HSE06 with spin-orbit coupling where it matters, at 300 K run on Ba3Lu4O9 (#146) finished: density-of-states mass of the electrons in HSE06 = 0.50 mₑ
HSE06 with spin-orbit coupling where it matters, at 300 K run on O8Sn3Zn2 (#186) finished: density-of-states mass of the electrons in HSE06 = 0.27 mₑ
HSE06 with spin-orbit coupling where it matters, at 300 K run on LiNbO3-type O3SnZn (#161) finished: density-of-states mass of the electrons in HSE06 = 0.24 mₑ
HSE06 with spin-orbit coupling where it matters, at 300 K run on O4Y2 (#12) finished: density-of-states mass of the electrons in HSE06 = 2.47 mₑ
HSE06 with spin-orbit coupling where it matters, at 300 K run on BaGe2O5 (#64) finished: density-of-states mass of the electrons in HSE06 = 0.33 mₑ
HSE06 with spin-orbit coupling where it matters, at 300 K run on Mg2TeO5 (C2/c) finished: density-of-states mass of the electrons in HSE06 = 0.45 mₑ
HSE06 with spin-orbit coupling where it matters, at 300 K run on O8SiZr3 (#121) finished: density-of-states mass of the electrons in HSE06 = 2.75 mₑ
HSE06 with spin-orbit coupling where it matters, at 300 K run on O8SnTi3 (#3) finished: density-of-states mass of the electrons in HSE06 = 1.64 mₑ
HSE06 with spin-orbit coupling where it matters, at 300 K run on LaO9V3 (#11) finished: density-of-states mass of the electrons in HSE06 = 4.40 mₑ
HSE06 with spin-orbit coupling where it matters, at 300 K run on ordered Mg0.75Zn0.25O (#221) finished: density-of-states mass of the electrons in HSE06 = 0.30 mₑ
HSE06 with spin-orbit coupling where it matters, at 300 K run on GaO6Sc3 (#206), carriers: electrons finished: density-of-states mass of the electrons in HSE06 = 0.46 mₑ
HSE06 with spin-orbit coupling where it matters, at 300 K run on Ga6La4O15 (#46) finished: density-of-states mass of the electrons in HSE06 = 0.38 mₑ
HSE06 with spin-orbit coupling where it matters, at 300 K run on Ca8Fe6HgO48Si16Zn (#5), carriers: electrons (remark: without spin-orbit coupling) finished: density-of-states mass of the electrons in HSE06 = 0.74 mₑ
HSE06 with spin-orbit coupling where it matters, at 300 K run on BaMgO8Si2Sr2 (#164) finished: density-of-states mass of the electrons in HSE06 = 0.41 mₑ
HSE06 with spin-orbit coupling where it matters, at 300 K run on clinoenstatite-type GeMgO3 finished: density-of-states mass of the electrons in HSE06 = 0.38 mₑ
HSE06 with spin-orbit coupling where it matters, at 300 K run on BCa3O3Sb (#194), carriers: electrons finished: density-of-states mass of the electrons in HSE06 = 1.59 mₑ
HSE06 with spin-orbit coupling where it matters, at 300 K run on MgO3Zr (#161), carriers: electrons finished: density-of-states mass of the electrons in HSE06 = 6.97 mₑ
HSE06 with spin-orbit coupling where it matters, at 300 K run on Ga2Mg2O5 (#160) finished: density-of-states mass of the electrons in HSE06 = 0.30 mₑ
HSE06 with spin-orbit coupling where it matters, at 300 K run on Mg3BN3 (P63/mmc) finished: density-of-states mass of the electrons in HSE06 = 0.36 mₑ
HSE06 with spin-orbit coupling where it matters, at 300 K run on tetragonal perovskite O3PbTi finished: density-of-states mass of the electrons in HSE06 = 3.23 mₑ
HSE06 with spin-orbit coupling where it matters, at 300 K run on thortveitite-type As2Cd2O7 finished: density-of-states mass of the electrons in HSE06 = 0.32 mₑ
HSE06 with spin-orbit coupling where it matters, at 300 K run on Nd2O6PtZn (#14) (remark: without spin-orbit coupling) finished: density-of-states mass of the electrons in HSE06 = 1.94 mₑ
HSE06 with spin-orbit coupling where it matters, at 300 K run on SrSiO3 (Pm-3m) finished: density-of-states mass of the electrons in HSE06 = 0.34 mₑ
HSE06 with spin-orbit coupling where it matters, at 300 K run on Ba3O12SrTi4 (#107), carriers: electrons finished: density-of-states mass of the electrons in HSE06 = 1.15 mₑ